1. gas-phase dissociative electron attachment e⁻ + NbPhCl4 → NbCl4 + Ph⁻: ωB97M-V//ωB97X-D3(BJ) (remark: not checked against measurements) Eth (thermochemical, 0 K) 0.87 eV